Calculated properties

When the gas-phase dissociation GeMe3(acac) → GeMe2(acac) + CH3 (acac: acetylacetonato) is calculated with ωB97M-V//ωB97X-D3(BJ) (remark: not checked against measurements), the D_0 is 2.53 eV.
When MoOCl4 adsorbed on hydroxylated monoclinic ZrO2(-111) facet bearing 4.5 bridging OH groups per square nanometer (cell footprint 1.33 nm²) is calculated with r²SCAN+rVV10 (remark: includes a rearrangement of the surface), the minimum Mo(molecule)–O(surface) distance is 2.06 angstrom, the minimum Cl(molecule)–Zr(surface) distance is 2.64 angstrom, the minimum Cl(molecule)–H(surface) distance is 2.12 angstrom, the maximum relative elongation of the molecule's Mo–Cl bonds on adsorption is 14 % and the total Bader charge of the adsorbed molecule is -0.42 e.
When the dissociation step Si(CH3)3(N(CH3)2)(ad) → Si(CH3)3(ad) + N(CH3)2(ad) on the Mo(110) slab is calculated with harmonic transition-state theory on rev-vdW-DF2 (remark: this method missed its lab check on barriers; a lower path, on which other bonds change too, may exist; only an estimate, as no saddle converged), the decadic logarithm of the forward rate coefficient in s⁻¹ at 200 °C is 3.5, the decadic logarithm of the forward rate coefficient in s⁻¹ at 300 °C is 5.1, the decadic logarithm of the forward rate coefficient in s⁻¹ at 400 °C is 6.2, the log₁₀(k_−1/s⁻¹), reverse step, per site with θ = 1 for each reacting adsorbate, T = 300 °C is -4.6 and the reactive sticking coefficient at 300 °C (log10) is -3.8.
When an added Cd atom in a-SiN:H (H content 20 at.%) (q = 0, cell-to-cell mean) is calculated with DFT (r2SCAN) (remark: the glass is a bond-switching model), the Bader charge on the cadmium (Cd) atom at the migration transition state is 0.57 e, the total magnetisation at the diffusion saddle point is 0 Bohr magnetons, the d_NN(Cd) at the migration transition state is 2.16 angstrom and the transition-state strain energy of the glass matrix for migration is 3.45 eV.
When an O vacancy holding one H in amorphous In-Ga-Zn oxide (In:Ga:Zn = 2:3:1) (mean over 3 sites with 1 In + 2 Ga + 1 Zn around the site) is calculated with hybrid DFT (HSE06) (remark: a learned potential made the glass; not checked against measurements; leaves out levels buried in the valence band; some of its traps are shallow in r2SCAN, and may ionise in a larger cell), the occupied defect-state KS energy minus CBM energy, charge -1 is -1.09 eV.
We ran DFT (r2SCAN) on an O atom (bonded to 1 In, 1 Ga and 2 Zn; 3.50 Å from the defect) at interstitial H (charge -1; as a hydroxyl; nearest metals Zn at 2.4 Å, Zn at 2.6 Å, Zn at 2.6 Å, Ga at 2.7 Å and In at 2.7 Å) in amorphous In-Ga-Zn oxide (In:Ga:Zn = 1:1:4) (remark: such values missed their lab check; a learned potential made the glass; the structure isn't a minimum in HSE06; it may ionize in a larger cell; metals trap two of the electrons, and in HSE06 such forms are almost never as stable as charge +1) and found that its ¹⁷O NMR quadrupolar coupling parameter C_Q is -2.67 MHz and its quadrupolar asymmetry parameter η_Q is 0.23.
When the N2 interstitial in amorphous In2O3 (cavity-adjacent position occupied in the 0 charge state by molecular N2, with a 2.60 Å In–N bond and the second N uncoordinated by metal, ε_F at the CBM, chemical potential taken from N2 gas) is calculated with HSE06 (relaxed in HSE06) (remark: a learned potential made the glass; not checked against measurements; without dispersion; one site in one model), the formation energy in charge state 0 is 1.78 eV.
When an O atom (bonded to H, and to Si and Co of the surface) of intact adsorbed OH on bare CoSi2(111), ending in a Si-Co-Si trilayer (coverage 0.91 per nm²) is calculated with r²SCAN ΔSCF on r²SCAN+rVV10 geometries (remark: not checked against measurements), the shift in O 1s core ionisation energy (binding energy plus adsorbate-free surface work function) relative to oxygen attached to 2 H in H2O gas is -2.64 eV, the O 1s BE shift due to initial-state effects, relative to O with bonds to 2 H in H2O vapor, with the adsorbate-free surface's WF added is 2.04 eV and the screening contribution to the O 1s binding energy shift with respect to O bound to 2 H in gaseous H2O, with the work function of the adsorbate-free surface added is -4.68 eV.
When Chevrel phase CaMo6S8 (structure optimized with r2SCAN) is calculated with DFT (r2SCAN), the average carrier speed at the Fermi level is 1.69 ×10⁵ m/s.
We ran PBEsol on r²SCAN+rVV10 geometries on an O vacancy at the 180° domain wall on (010) in polar orthorhombic (Pca2₁) HfO2 (tetragonal order parameter of equal sign on both sides, polar layers in registry, charge q = +1, defect at (0.25, 0.75, 0.25) referred to the nonpolar parent cell, O site (CN 3), 53 Å² of wall per defect, wall moves by O shifting within its tetrahedral cation cage) (remark: not checked against measurements; a lower form on the path isn't counted; uncorrected for its images' field, which can attract the wall) and found that its activation energy for the domain wall to step through the defect (easier direction) is 0.028 eV, its energy barrier for the domain wall to step through the defect in the harder direction is 0.028 eV, its largest overall uphill energy for the domain wall to get past the defect, easier of the two directions is 0.299 eV and its ΔE_barrier for the DW to pass the defect, overall, harder direction is 0.305 eV.
We ran RPBE on O on N's site in rock-salt ZrN (Fm-3m) (remark: not checked against measurements) and found that its one third of the trace of the isotropic elastic dipole tensor, Tr(P)/3 (positive if the defect expands the lattice) is 1.0 eV.
When the reaction B-O + HCl → B-Cl + H-O of one molecule with one B-O bond in BPSG oxide with atomic ratios B/Si = 3/14 and P/Si = 2/14 (simulation cell Si28B6P4O75) (attack on the B of one BO3 unit, at a 1.35 Å bond selected for a low-lying product, leaving O shared by 1 B and 1 Si at an angle of 134°) is calculated with r²SCAN on r²SCAN+rVV10 geometries (remark: the same calculation in r2SCAN+rVV10 missed its lab check on reaction energies; the glass is a bond-switching model; the attacked bond doesn't fully break), the net reaction energy E_rxn (reference: molecule in vacuum and empty glass matrix, negative values favorable) is -0.21 eV.
We ran r²SCAN+rVV10 on Ir adatom on free-standing h-BN monolayer with one 90°-rotated bond (Stone-Wales defect) (relaxed adsorption geometry, approach from above) (remark: this method missed its lab check; the atom heals the defect) and found that its z coordinate relative to the sheet's mid-plane is 2.14 angstrom.
We ran CCSD(T)//ωB97X-D3(BJ) on the gas-phase EI fragmentation pathway SiOCl2 + e⁻ → SiCl2 + O⁺ + 2e⁻ (remark: not checked against measurements) and found that its thermochemical threshold at 0 K is 18.96 eV.
We ran DFT (r2SCAN) on interstitial F in amorphous InGaZnO4 (at a site where it rests at charge -1 as a fluoride ion, with F bonded to Zn at 2.02 Å, Zn at 2.06 Å, In at 2.31 Å, Fermi level at the conduction band minimum, against ½F2) (remark: a learned potential made the glass; not checked against measurements; one site in one model) and found that its formation energy in charge state -1 is -2.99 eV.
When the reaction Si-O + HF → Si-F + H-O of one molecule with one Si-O bond in OSG network (SiCOH) of composition Si32C16O48H32 whose bridging units are 25% CH2 (for the bond with the lowest-energy transition state found) is calculated with rev-vdW-DF2 on r²SCAN+rVV10 geometries (remark: barely checked against measurements; the glass is a bond-switching model; probably about 0.2 eV too low, to judge by coupled cluster on molecules), the ΔE‡ relative to the molecule's lowest minimum beside the bond is 0.88 eV.
When gaseous W(iPr-amd)(C5Me5)(CO)2 (from the crystal with space group P212121, 4 formula units per primitive cell) is calculated with rev-vdW-DF2, the dipole moment μ is 6.17 D, the average W-C bond distance is 2.249 angstrom and the average W-N bond distance is 2.179 angstrom.
We ran rev-vdW-DF2 on r²SCAN+rVV10 geometries on one H2O molecule in amorphous SiO2 with one OH group to six Si (modelled as Si36O75H6) (at one cell's bottleneck, in a ring of 7 Si and 7 O atoms, centred 1.8 Å from the nearest atom of the undisturbed glass, closest contact H to O 1.76 Å) (remark: not checked against measurements; the glass is a bond-switching model; a lower path may be missing) and found that its E_TS − E_gas for permeation (TS: highest point of the easiest path through the glass, gas: free-gas reference state) is 0.61 eV and its activation energy for diffusion, from the most stable site to the top of the easiest path through the glass is 1.28 eV.
We ran r²SCAN+rVV10 on Pt(MeCp)Me3 adsorbed on β-Si3N4(0001) with 6.0 F and 6.0 NH per nm² (non-dissociative adsorption, θ = 0.67 nm⁻²) and found that its adsorption-induced deformation energy of the surface is 0.01 eV, its deformation energy of the adsorbate is 0.02 eV, its interaction energy between the deformed adsorbate and the deformed surface is -0.63 eV and its ΔE_c,nl on adsorption (nonlocal dispersion term) is -0.46 eV.
When interstitial Rh in alpha-Al2O3 (R-3c) (net spin 1 μB at charge +2 and 2 μB at charge +1) is calculated with DD-r²SCAN, the mass-weighted lattice relaxation ΔQ between the +2 and +1 charge states is 1.49 amu^½ Å and the maximum displacement of any atom between the q = +2 and q = +1 geometries is 0.14 angstrom.
When B19 WIr (Pmma) (after r2SCAN structural relaxation, unit cell with b < a < c) is calculated with r²SCAN + spin-orbit coupling, the G/A (ballistic) across (001) is 0.741 ×10¹⁵ S/m², the G/A (ballistic) across (100) is 0.825 ×10¹⁵ S/m², the G/A (ballistic) across (010) is 0.933 ×10¹⁵ S/m², the G/A (ballistic) across (110) is 0.954 ×10¹⁵ S/m², the G/A (ballistic) across (101) is 0.828 ×10¹⁵ S/m² and the G/A (ballistic) across (011) is 0.924 ×10¹⁵ S/m².
When a substrate-free layer, 0.78 nm thick, parallel to the (111) plane of cubic IrAl (Pm-3m) (9 atomic layers, Al-terminated on both sides, T = 300 K, transport along [1-21]) is calculated with PBEsol on rescaled r²SCAN geometries (remark: not checked against measurements), the conductance per unit width in the ballistic limit is 6.00 G₀/nm, the ballistic Landauer conductance per cross-sectional area G/A is 0.598 ×10¹⁵ S/m², the ballistic conductance per unit area relative to bulk is 1.84 and the bulk-normalized conductivity (CRTA, same τ as bulk) is 1.59.
We ran ωB97M-V/SMD//B3LYP-D4 on the third transition state in the aqueous cleavage of the Si-N bond of Si(NHSiH3)(NH2)2-NHSiH3 (a cluster model of silicon nitride) by acid hydrolysis with H3O⁺ (3 further explicit waters, etchant at 1 mol/L, associative path; at this point: 3 H transfers) and found that its Wiberg bond index of the Si–N bond to the leaving group is 0.75, its central Si atomic charge (IAO) is 1.72 e and its q_IAO(leaving N) is -1.18 e.
We ran r²SCAN-D4//ωB97X-D3(BJ) on an intermediate of the gas-phase oxidative addition Co(CO)3 + SiH2Cl2 → CoH(SiHCl2)(CO)3 (doublet, with both the old and the new bonds, off the path) (remark: not checked against measurements) and found that its ΔH(298 K) relative to separated reactants is -60.9 kJ mol⁻¹.
When a free-standing wire, 0.47 nm across and running along [111], of cubic W (Im-3m) (3 atoms per period) is calculated with PBEsol on rescaled r²SCAN geometries (remark: functionals differ widely on its moments), the electronic density of states at the Fermi energy, N(E_F) is 1.79 states/(eV atom).
When cation–anion codoped Pca2₁ ZrO2 (Ga on 12.5% of cation sites, F on 6.25% of anion sites) (no applied stress, one quasirandom Zr28Ga4O60F4 supercell, single-domain homogeneous reversal, Pbcm-mediated, O crossing from one side of the cation planes to the other) is calculated with DFT (PBEsol) (remark: not checked against measurements), the activation barrier for ferroelectric switching is 133.6 meV per formula unit, the energy difference between the reversed and initial states at fixed dopant positions is 14.5 meV per formula unit and the half of the polarisation reversal 2P_s along the c-axis is 74.7 μC cm⁻².
When an O atom (neighbours Ga at 1.82 Å (which has 4 O), Zn at 2.04 Å (5 O), In at 2.20 Å (6 O)) in a-In–Ga–Zn–O with cation ratio In:Ga:Zn = 2:2:1 (pristine, quenched model 1) is calculated with LAK ΔSCF on r²SCAN geometries (remark: not checked against measurements; a learned potential made the glass), the O 1s core-level binding energy shift relative to the O average in the defect-free film is 0.24 eV.
When CH3C(CH)OH on the mixed aluminum/rhodium-terminated RhAl (110) surface is calculated with r²SCAN+rVV10//rev-vdW-DF2 (remark: the same calculation in rev-vdW-DF2 missed its lab check), the formation energy relative to CH4(g), H2O(g) and H2(g) is 2.91 eV.
We ran r²SCAN-D4/SMD//B3LYP-D4 with no outer waters on the aqueous equilibrium [MoO3(OH)]⁻ + C3H4O4 ⇌ [MoO2(C3H2O4)(OH)(H2O)]⁻ (ligand, in any protonation state: malonate) (remark: not checked against measurements, and ωB97M-V/SMD's mean absolute error on binding constants is 8.1 log units) and found that its log K value for the reaction at 25 °C is 1.8.
We ran RPBE on rescaled rev-vdW-DF2 geometries on the Al-terminated Al3Ti(110) surface with one Al atom at 1.1 Å depth replaced by C (C shifts off the site during geometry optimization) (remark: the same calculation in rev-vdW-DF2 missed its lab check on pure metals) and found that its substitution energy of C for Al (C referenced to gas-phase CH4 minus 2 H2, Al to solid Al) is 3.70 eV and its segregation energy ΔE_seg referenced to a like site 4.0 Å beneath the surface (negative values favour this site) is 0.19 eV.
We ran DD-PBE0 on HSE06 geometries on the C_Si–V_Si complex in 4H-SiC (P6_3mc) (4H polytype, charge -1, spin 3/2, on the hexagonal site of Si and the quasi-cubic site of Si, about Cs symmetry, nucleus: C with 1 C at 1.57 Å and 2 Si at 1.88 to 1.89 Å, with the most spin) and found that its isotropic ¹³C hyperfine coupling constant is 37.4 MHz, its axial component b of the carbon-13 hyperfine tensor (A∥ = a + 2b) is 21.2 MHz and its integrated spin magnetization in the atom's Voronoi volume is 0.700 electrons.
We ran PBE0-D3(BJ) on gaseous IrHBr2 and found that its electric dipole moment is 0.23 D, its E_HOMO is -7.40 eV, its computed HOMO-LUMO energy gap is 2.80 eV, its zero-point correction is 22.0 kJ mol⁻¹, its S°(298 K) is 340 J/(mol K) and its harmonic wavenumber of the most intense infrared absorption is 307 cm^-1.